DFT results

CaY6Se8 in Fm-3m, neutral Ca vacancy, 60-atom cell by r2SCAN+SOC (remark: doubtful) => density of electronic states g(E) within roughly 0.4 eV on either side of the Fermi level 0.369 states/eV per atom
Ca-Ni-Ga compound CaNiGa4 in Pmma, neutral Ga vacancy (V_Ga) (next to 2 Ni), 24 atoms per supercell by PBEsol => density of electronic states g(E) within roughly 0.4 eV on either side of the Fermi level 0.297 states/eV per atom
Ca-Pt compound Ca5Pt2 in P-1 by PBEsol => density of electronic states g(E) within roughly 0.4 eV on either side of the Fermi level 0.543 states/eV per atom
Ta-Pd compound TaPd in P4/mmm, (110) surface plane, 7.9 Å thin film by LDA (VWN) => calculated band gap 0.00 eV
KO3I in P2_1/m, (010) surface plane, 9.6 Å thin film by PBEsol => E_vac − E_VBM 6.48 eV
CdAg4Ge2S7 in Cc, Si-for-S substitution (Si_S) (site 7 of 7), substitution level 1/14 by HSE06 => substitutional energy 2.58 eV
In-Sn-Bi compound InSnBi in I4mm, (100) surface plane, 5.4 Å thin film by r2SCAN (remark: doubtful) => work function φ 3.87 eV
Fe-Co-Ni compound Fe2Co3Ni2, (100)-oriented film, approximately 8 Å thick, indexed in the ordered unit cell, with Cu on the outermost Fe sites by N12 => density of electronic states g(E) within roughly 0.2 eV on either side of the Fermi level 1.192 states/eV per atom, spin polarisation near the Fermi level -71.25 %, largest on-site spin moment 2.471 μB